Calculated properties

[DFT (PBEsol)] IrB3S3 in Cmc21: formation enthalpy = -0.35 eV per atom